Computed values

1. bare, unpassivated (10-10) AlN, C atom (in C4H12N2Sn; bonded to 3 H and N; C-N 1.44 Å; one of 2 alike) of reacted Sn(NMe2)4 (split into C4H12N2Sn (on Al and N), C2H6N (on Al and N) and C2H6N (on Al)), surface coverage 0.59 nm⁻²: HSE06 ΔSCF on r2SCAN+rVV10 geometries (remark: its lab check passed, but had no case like this; other products may be lower) core-level C 1s binding energy (from the vacuum level of the adsorbate-free surface, calibrated to one measured line) 289.67 eV
2. wurtzite GaN in P63mc, Ca on Ga's site next to Sn on Ga's site, charge +1, spin 1/2, about C1 symmetry, nucleus: Ga with 4 N at 1.92 to 1.99 Å, 1.99 Å from the atom with the most spin: r2SCAN on HSE06 geometries quadrupole coupling eQVzz/h of ⁶⁹Ga 22.9 MHz, net spin on the atom (in its Voronoi cell) -0.006 electrons
3. 3C-SiC (F-43m) with Mg on 1.56% of the C sites (7.6×10²⁰ cm⁻³), periodic array of neutral dopants, at the undoped r2SCAN lattice, site symmetry 3m, no spin-orbit coupling: TASK on r2SCAN geometries (remark: not checked against measurements; another form is close in energy, and other methods may prefer it) shift on doping of the lowest level into which the conduction band edge splits -0.421 eV, spectral weight of the lowest level into which the conduction band edge splits 9 %, shift on doping of the second-lowest level into which the conduction band edge splits 0.007 eV, spectral weight of the second-lowest level into which the conduction band edge splits 89 %
4. gaseous TaOI2, name: diiodooxotantalum: G0W0@ωB97X-D3(BJ)//ωB97X-D3(BJ) (remark: not checked against measurements) binding energy of occupied level 7 (counted from the highest, with levels of like energy grouped) 12.5 eV, binding energy of occupied level 8 (counted from the highest, with levels of like energy grouped) 12.7 eV, binding energy of occupied level 9 (counted from the highest, with levels of like energy grouped) 13.0 eV, binding energy of occupied level 10 (counted from the highest, with levels of like energy grouped) 13.0 eV, binding energy of occupied level 11 (counted from the highest, with levels of like energy grouped) 21.3 eV, binding energy of occupied level 12 (counted from the highest, with levels of like energy grouped) 27.8 eV